Simulation summary

At the HSE06 on r²SCAN geometries level, an O atom (bonded to 4 Zn at 1.88 to 2.06 Å) in a-InGaZnO4 (low density, 5.24 g/cc) (quenched, defect-free, sample ID 5) (remark: such values missed their lab check; a learned potential made the glass) shows a ¹⁷O quadrupole coupling C_Q (eQV_zz/h) of 1.13 MHz. According to LAK on r²SCAN geometries, an O atom (bonded to 3 In and 1 Zn at 2.09 to 2.19 Å) in amorphous In-Ga-Zn oxide (In:Ga:Zn = 2:2:1) (defect-free, quenched sample 6) (remark: such values missed their lab check; a learned potential made the glass) has a ¹⁷O quadrupole coupling C_Q (eQV_zz/h) of 2.12 MHz. According to r2SCAN, an O atom (bonded to 3 In at 2.08 to 2.14 Å) in amorphous multicomponent oxide with In, Ga and Zn cations in a mole ratio of 5:1:6 (quenched, defect-free, sample ID 3) (remark: such values missed their lab check; a learned potential made the glass) has a ¹⁷O quadrupole coupling C_Q (eQV_zz/h) of 3.56 MHz and a quadrupolar asymmetry parameter η_Q of 0.52. At the HSE06 on r²SCAN geometries level, an O atom (bonded to 1 Ga and 2 Zn; 3.62 Å from the defect) at an O vacancy (charge +2; the missing O was bonded to 1 In, 2 Ga and 1 Zn; nearest metals Ga at 2.4 Å, Zn at 2.5 Å, In at 2.5 Å, Ga at 2.8 Å and Ga at 3.6 Å) in amorphous multicomponent oxide with In, Ga and Zn cations in a mole ratio of 1:2:1 (remark: such values missed their lab check; a learned potential made the glass) shows a ¹⁷O quadrupole coupling C_Q (eQV_zz/h) of 5.91 MHz.